## amorphous indium-zinc oxide (1:2 In:Zn), Zn atom (bonded to 5 O at 1.89 to 2.40 Å), quenched sample no. 4, free of defects
LAK on r2SCAN geometries results
remark: such values missed their lab check; a learned potential made the glass
electric quadrupole interaction constant C_Q(⁶⁷Zn): -29.0 MHz

## amorphous indium-zinc oxide (1:1 In:Zn), Zn atom (bonded to 4 O; 3.27 Å from the defect) at an O vacancy holding one H (charge +1; as H on metal; the missing O was bonded to 3 In; nearest metals In at 1.9 Å, In at 2.3 Å, In at 2.6 Å, Zn at 3.3 Å and Zn at 3.3 Å)
r2SCAN results
remark: such values missed their lab check; a learned potential made the glass; includes a lasting rearrangement of the glass
electric quadrupole interaction constant C_Q(⁶⁷Zn): 29.9 MHz
EFG tensor asymmetry: 0.57

## amorphous phase of In-Ga-Zn-O with 2:1:3 cation stoichiometry, Zn atom (bonded to 4 O; 3.64 Å from the defect) at interstitial H (charge -1; as a hydroxyl; nearest metals Zn at 2.4 Å, Ga at 2.4 Å, In at 2.6 Å, In at 2.8 Å and Zn at 3.0 Å)
r2SCAN results
remark: such values missed their lab check; a learned potential made the glass; metals trap two of the electrons, and in HSE06 such forms are almost never as stable as charge +1; the sign means little, as η is near 1
electric quadrupole interaction constant C_Q(⁶⁷Zn): -19.9 MHz
EFG tensor asymmetry: 0.92

## amorphous indium-zinc oxide (2:1 In:Zn), Zn atom (bonded to 4 O at 1.92 to 2.09 Å), quenched sample no. 4, free of defects
LAK on r2SCAN geometries results
remark: such values missed their lab check; a learned potential made the glass
electric quadrupole interaction constant C_Q(⁶⁷Zn): 32.6 MHz

## amorphous gallium-zinc oxide (1:1 Ga:Zn), Zn atom (bonded to 4 O; 3.92 Å from the defect) at an O vacancy with one H 2.4 Å away (charge -1; as H on metal; the missing O was bonded to 1 Ga and 2 Zn; the metals nearest to the vacant site are Ga at 1.4 Å, Zn at 1.6 Å, Zn at 1.7 Å, Ga at 3.3 Å and Ga at 3.4 Å)
HSE06 on r2SCAN geometries results
remark: such values missed their lab check; a learned potential made the glass; metals trap two of the electrons
electric quadrupole interaction constant C_Q(⁶⁷Zn): -8.3 MHz

## amorphous InGaZnO₄ cooled from the melt at 270 K/ps, Zn atom (bonded to 3 O and 1 H; to 4 O without the defect; 1.66 Å from the defect) at an O vacancy with one H 3.5 Å away (charge -1; as H on metal; the missing O was bonded to 1 In and 3 Zn; the metals nearest to the vacant site are In at 1.6 Å, In at 1.8 Å, Zn at 2.0 Å, Zn at 3.6 Å and In at 3.9 Å)
LAK on r2SCAN geometries results
remark: such values missed their lab check; a learned potential made the glass; metals trap two of the electrons, and in HSE06 such forms are almost never as stable as charge +1; includes a lasting rearrangement of the glass
electric quadrupole interaction constant C_Q(⁶⁷Zn): 20.9 MHz

## amorphous phase of In-Ga-Zn-O with 1:1:4 cation stoichiometry, Zn atom (bonded to 4 O; 3.48 Å from the defect) at interstitial H (charge +1; as a hydroxyl; nearest metals Zn at 2.4 Å, Ga at 2.4 Å, Zn at 2.6 Å, In at 2.7 Å and Ga at 3.3 Å)
r2SCAN results
remark: such values missed their lab check; a learned potential made the glass; includes a lasting rearrangement of the glass
electric quadrupole interaction constant C_Q(⁶⁷Zn): 20.9 MHz
EFG tensor asymmetry: 0.49

## amorphous phase of In-Ga-Zn-O with 1:4:1 cation stoichiometry, Zn atom (bonded to 4 O; to 5 O without the defect; 3.83 Å from the defect) at an O vacancy (charge 0; the missing O was bonded to 2 Ga and 1 Zn; nearest metals Ga at 1.6 Å, Zn at 1.7 Å, Ga at 2.2 Å, Ga at 2.6 Å and In at 3.3 Å)
r2SCAN results
remark: such values missed their lab check; a learned potential made the glass
electric quadrupole interaction constant C_Q(⁶⁷Zn): 21.6 MHz
EFG tensor asymmetry: 0.35

## amorphous phase of In-Ga-Zn-O with 1:3:2 cation stoichiometry, Zn atom (bonded to 4 O; 3.26 Å from the defect) at an O vacancy holding one H (charge -1; as H on metal; the missing O was bonded to 2 Ga and 2 Zn; nearest metals Ga at 1.8 Å, Zn at 2.2 Å, Ga at 2.4 Å, Zn at 3.3 Å and Ga at 3.6 Å)
HSE06 on r2SCAN geometries results
remark: such values missed their lab check; a learned potential made the glass; metals trap two of the electrons, and in HSE06 such forms are almost never as stable as charge +1
electric quadrupole interaction constant C_Q(⁶⁷Zn): 12.0 MHz

## amorphous indium-zinc oxide (1:5 In:Zn), Zn atom (bonded to 4 O; 3.78 Å from the defect) at an O vacancy with one H 2.6 Å away (charge +1; as H on metal; the missing O was bonded to 1 In and 3 Zn; the metals nearest to the vacant site are Zn at 2.4 Å, Zn at 2.6 Å, Zn at 2.7 Å, In at 2.9 Å and Zn at 3.1 Å)
LAK on r2SCAN geometries results
remark: such values missed their lab check; a learned potential made the glass; includes a lasting rearrangement of the glass; the sign means little, as η is near 1
electric quadrupole interaction constant C_Q(⁶⁷Zn): -26.2 MHz

## amorphous phase of In-Ga-Zn-O with 5:1:6 cation stoichiometry, Zn atom (bonded to 4 O at 1.88 to 2.06 Å), quenched sample no. 5, free of defects
r2SCAN with semicore states results
remark: such values missed their lab check; a learned potential made the glass
electric quadrupole interaction constant C_Q(⁶⁷Zn): -26.8 MHz

## amorphous gallium-zinc oxide (1:5 Ga:Zn), Zn atom (bonded to 4 O; 3.44 Å from the defect) at an O vacancy with one H 2.3 Å away (charge -1; as H on metal; the missing O was bonded to 2 Ga and 1 Zn; the metals nearest to the vacant site are Ga at 1.6 Å, Ga at 1.8 Å, Zn at 2.5 Å, Zn at 2.9 Å and Zn at 3.3 Å)
r2SCAN results
remark: such values missed their lab check; a learned potential made the glass; metals trap two of the electrons, and in HSE06 such forms are almost never as stable as charge +1
electric quadrupole interaction constant C_Q(⁶⁷Zn): -16.9 MHz
EFG tensor asymmetry: 0.84

## amorphous gallium-zinc oxide (2:1 Ga:Zn), Zn atom (bonded to 4 O; 3.41 Å from the defect) at an O vacancy holding one H (charge -1; as H on metal; the missing O was bonded to 2 Ga and 2 Zn; nearest metals Ga at 1.6 Å, Ga at 2.1 Å, Zn at 2.4 Å, Zn at 3.3 Å and Zn at 3.4 Å)
HSE06 on r2SCAN geometries results
remark: such values missed their lab check; a learned potential made the glass; metals trap two of the electrons; includes a lasting rearrangement of the glass
electric quadrupole interaction constant C_Q(⁶⁷Zn): 18.9 MHz

## amorphous phase of In-Ga-Zn-O with 5:1:3 cation stoichiometry, Zn atom (bonded to 4 O at 1.94 to 2.04 Å), quenched sample no. 6, free of defects
r2SCAN with semicore states results
remark: such values missed their lab check; a learned potential made the glass
electric quadrupole interaction constant C_Q(⁶⁷Zn): 19.8 MHz

## amorphous phase of In-Ga-Zn-O with 1:3:6 cation stoichiometry, Zn atom (bonded to 4 O; 3.50 Å from the defect) at an O vacancy holding one H (charge -1; as H on metal; the missing O was bonded to 1 Ga and 3 Zn; nearest metals Zn at 1.5 Å, Ga at 1.7 Å, Zn at 2.0 Å, Zn at 2.3 Å and Ga at 3.4 Å)
r2SCAN results
remark: such values missed their lab check; a learned potential made the glass; metals trap two of the electrons, and in HSE06 such forms are almost never as stable as charge +1
electric quadrupole interaction constant C_Q(⁶⁷Zn): 30.7 MHz
EFG tensor asymmetry: 0.56

## amorphous phase of In-Ga-Zn-O with 2:1:2 cation stoichiometry, Zn atom (bonded to 4 O; 3.93 Å from the defect) at an O vacancy with one H 2.2 Å away (charge -1; as H on metal; the missing O was bonded to 1 In and 3 Zn; the metals nearest to the vacant site are Zn at 1.5 Å, In at 1.9 Å, Zn at 2.4 Å, Zn at 2.5 Å and Zn at 3.7 Å)
LAK on r2SCAN geometries results
remark: such values missed their lab check; a learned potential made the glass; metals trap two of the electrons, and in HSE06 such forms are almost never as stable as charge +1
electric quadrupole interaction constant C_Q(⁶⁷Zn): 14.6 MHz